Simulation summary

| crystal | symmetry | functional | result |
|---|---|---|---|
| C$_{16}$H$_{11}$BrO | Pc, no. 7 | r2SCAN+rVV10 | electron effective mass 3.50 m_e |
| Ca$_{2}$AlSi$_{3}$ | Imm2, no. 44 | r2SCAN | formation energy -0.42 eV/atom |
| Y$_{6}$InAs$_{2}$Se$_{3}$ | C2/m, no. 12 | r2SCAN+rVV10 | plasma frequency 3.13 eV; rms Fermi velocity 5.79 ×10⁵ m/s; resistivity times mean free path 30.3 ×10⁻¹⁶ Ω m²; lowest plasma frequency 2.93 eV; highest plasma frequency 3.28 eV; resistivity times mean free path along best axis 27.0 ×10⁻¹⁶ Ω m² |
| CaYPt10 | Pmmm | r2SCAN | interband ε2 (0.5 eV) 98; interband ε2 (0.75 eV) 53; interband ε2 (1 eV) 57; interband ε2 (1.25 eV) 37; interband ε2 (1.5 eV) 29; interband ε2 (2 eV) 20 |
| RbCuMn$_{2}$Cl$_{8}$ | P-3, no. 147 | r2SCAN+U+rVV10 shifted to the HSE06 gap | refractive index at long wavelengths 2.75; electronic permittivity 7.59; refractive index at 589 nm 1.52; birefringence at long wavelengths 0.269; birefringence at 589 nm 0.058; onset of direct absorption at 1 per μm 0.93 eV |
| Co$_{2}$NiGa | Cmcm, no. 63 | r2SCAN | states at the Fermi level 0.57 per eV per atom |
| RbKSnSeS$_{2}$ | P-1, no. 2 | r2SCAN+rVV10 | elastic constant (C11) 36.8 GPa; elastic constant (C12) 8.1 GPa; elastic constant (C13) 5.7 GPa; elastic constant (C22) 35.2 GPa; elastic constant (C23) 17.8 GPa; elastic constant (C33) 31.3 GPa |
| C$_{11}$H$_{14}$O$_{2}$S | P2$_{1}$, no. 4 | r2SCAN+rVV10 | nearest neighbours (C–H) 1.08 Å; nearest neighbours (C–C) 1.39 Å; nearest neighbours (C–O) 1.42 Å; nearest neighbours (O–S) 1.50 Å |
| Tb3GaO6 | Cmc21 | r2SCAN | shear modulus 67.9 GPa; Young's modulus 178 GPa; Poisson ratio 0.31; density 7.95 g/cm³; hydrostatic bulk modulus 153 GPa; universal anisotropy index 0.35 |
| Cs$_{2}$MoC$_{2}$O$_{4}$S$_{5}$ | Pna2$_{1}$, no. 33 | r2SCAN | mean Bader basin volume (Cs) 38.1 Å³; mean Bader basin volume (Mo) 10.9 Å³; mean Bader basin volume (C) 6.4 Å³; mean Bader basin volume (O) 17.2 Å³; mean Bader basin volume (S) 29.9 Å³ |
| Sr$_{2}$ZrTiO$_{6}$ | I4/m, no. 87 | r2SCAN | mean Bader charge (Sr) 1.62 e; mean Bader charge (Zr) 2.62 e; mean Bader charge (Ti) 2.36 e; mean Bader charge (O) -1.37 e |
| AgAs$_{2}$O$_{6}$ | C2/m, no. 12 | r2SCAN | electron mass (at 18° from [10−1]) 0.97 m_e; electron mass (along b) 1.3 m_e; electron mass (at 19° from [101]) 2.5 m_e |
| alpha-Li$_{3}$Sc$_{2}$(PO$_{4}$)$_{3}$ | - | r2SCAN | mean Bader charge (Li) 0.91 e; mean Bader charge (Sc) 2.20 e; mean Bader charge (P) 3.90 e; mean Bader charge (O) -1.57 e |
| BaZrMoN$_{4}$ | P2$_{1}$/m, no. 11 | HSE06 | theoretical band gap 2.65 eV |
| SrNbO3 | Cmcm | r2SCAN | plasma frequency 3.62 eV; rms Fermi velocity 5.73 ×10⁵ m/s; resistivity times mean free path 23.5 ×10⁻¹⁶ Ω m²; lowest plasma frequency 0.81 eV; highest plasma frequency 5.09 eV; resistivity times mean free path along best axis 13.1 ×10⁻¹⁶ Ω m² |
| PdCu4Ag | F-43m | r2SCAN | nearest neighbours (Cu–Cu) 2.40 Å; nearest neighbours (Cu–Ag) 2.82 Å; nearest neighbours (Pd–Cu) 2.82 Å |
| TaHSe$_{2}$ | R3m, no. 160 | r2SCAN + SOC | valence spin splitting 2 meV; conduction spin splitting 150 meV |
| NH$_{4}$TlCl$_{3}$ | P1, no. 1 | r2SCAN+rVV10 | formation energy -0.81 eV/atom |
| Li$_{2}$TaSbO$_{6}$ | R3, no. 146 | r2SCAN | mean Bader charge (Li) 0.90 e; mean Bader charge (Ta) 3.07 e; mean Bader charge (Sb) 3.14 e; mean Bader charge (O) -1.34 e |
| ZrPd$_{8}$Cu$_{2}$ | C2/m, no. 12 | r2SCAN | mean Bader charge (Zr) 1.84 e; mean Bader charge (Pd) -0.29 e; mean Bader charge (Cu) 0.25 e |
| K$_{3}$NaCr$_{2}$Cl$_{9}$ | P-3m1, no. 164 | r2SCAN+U+rVV10 | hole mass (in the ab plane) 1.8 m_e; hole mass (along c) 2.1 m_e |
| Fe$_{4}$Ge | P-1, no. 2 | r2SCAN | elastic constant (C44) 69.1 GPa; elastic constant (C55) 84.7 GPa; elastic constant (C66) 105 GPa; elastic constant (C14) -0.8 GPa; elastic constant (C15) 47.4 GPa; elastic constant (C16) 15.1 GPa |
| Ba$_{3}$(BO$_{3}$)Br$_{3}$ | P-1, no. 2 | r2SCAN+rVV10 | shear modulus 13.0 GPa; Young's modulus 34.9 GPa; Poisson ratio 0.34; density 4.86 g/cm³; hydrostatic bulk modulus 36.4 GPa; universal anisotropy index 1.1 |
| Rh$_{2}$Sn | Pnma, no. 62 | r2SCAN | resistivity times mean free path along worst axis 25.4 ×10⁻¹⁶ Ω m²; spin polarisation of current 15 % |